{"compound": "tetragonal CuGa2Ta", "space_group": "#123", "method": "PET-OMat-S (machine-learned potential)", "formation enthalpy [eV per atom]": -0.2}
{"compound": "trigonal Ba2O9SnSrZr2", "space_group": "#164", "method": "GGA-PBEsol", "formation enthalpy [eV per atom]": -3.1}
{"compound": "trigonal Ca2MgS3", "space_group": "#164", "method": "WC", "formation enthalpy [eV per atom]": -2.1}
{"compound": "tetragonal CuGeZr", "space_group": "#139", "method": "GGA-PBEsol", "formation enthalpy [eV per atom]": -0.7}
{"compound": "monoclinic Ge4Se5Sn", "space_group": "#12", "method": "SevenNet-l3i5 (machine-learned potential)", "formation enthalpy [eV per atom]": -0.3}
{"compound": "wurtzite zinc polonide", "method": "HSE06 hybrid DFT", "formation enthalpy [eV per atom]": -0.4}
{"compound": "La3Y3Pd8", "space_group": "R3", "method": "PET-OMAD-S (machine-learned potential)", "formation enthalpy [eV per atom]": -0.8}
{"compound": "tetragonal AgMo4", "space_group": "#87", "method": "HSE06 hybrid DFT", "formation enthalpy [eV per atom]": 0.4}
{"compound": "rhombohedral Au4In3Sb2Sn3", "space_group": "#160", "method": "GGA-PBEsol", "formation enthalpy [eV per atom]": -0.1}
{"compound": "NbMnSe5", "space_group": "P21/m", "method": "r2SCAN+rVV10", "remark": "not the ground state", "formation enthalpy [eV per atom]": -0.8}
{"compound": "rhombohedral Cd5SSeTe3", "space_group": "#160", "method": "DFT-LDA", "remark": "doubtful: it includes the strain energy of another functional's geometry", "formation enthalpy [eV per atom]": -0.4}
{"compound": "monoclinic Ge3Se2Te", "space_group": "#10", "method": "LAK", "remark": "doubtful: it includes the strain energy of another functional's geometry", "formation enthalpy [eV per atom]": 0.1}